Simulation summary

crystal	space group	case	functional	remark	result
MgLa3Al(001)	Cmcm	d_slab = 10.9 Å	r2SCAN meta-GGA	-	average distance from each atom to its closest neighbor 3.273 angstrom; extent of the slab's atomic coordinates along the surface normal 9.035 angstrom; min. internuclear distance 3.208 angstrom
CuAsF5	C2/c	two-dimensional crystal, 2L	HSE06+D3	not the ground state	average distance from each atom to its closest neighbor 1.828 angstrom; thickness excluding van der Waals radii 8.130 angstrom; average spacing between neighboring layers 4.660 angstrom